We ran DFT-HSE06 on As on N's site next to Fe on Ga's site in wurtzite GaN (space group P63mc) (charge -1, spin 2, about C1 symmetry, nucleus: Ga with 4 N at 1.94 to 1.95 Å, 4.64 Å from the atom with the most spin) (remark: the isotropic part lacks core polarization) and found that its smallest-magnitude principal value of the ⁶⁹Ga hyperfine tensor is 14.4 MHz, its intermediate-magnitude principal value of the ⁶⁹Ga hyperfine tensor is 14.4 MHz and its principal value of A(⁶⁹Ga) with the greatest magnitude is 17.4 MHz.